TaTi2O6 (space group P312) by SevenNet-l3i5 (machine-learned potential) => energy of formation -2.9 eV/atom
Zr-Ru-Ir compound ZrRuIr2 (space group P4/mmm, #123) by r2SCAN meta-GGA => density 15.50 g/cm³, mean distance to the nearest neighbour 2.794 Å, lattice constant a 3.958 Å, lattice constant c 3.944 Å, mean distance from the Zr site to its 12 nearest neighbours 2.796 Å